Q: What does SOGGA11 give for Na3HF2 in #164?
A: The E_f is -1.72 eV/atom.

Task: estimate the r2SCAN result for intermetallic Zr2AgCu in #99.
Answer: E_f -0.11 eV/atom

Q: What does PBEsol give for CaRhAl4Si2 in P4/mmm?
A: The E_f is -0.54 eV/atom.

Q: What does PET-OMat-S (machine-learned potential) give for GaAl4P4Bi in R3m?
A: The E_f is -0.37 eV/atom.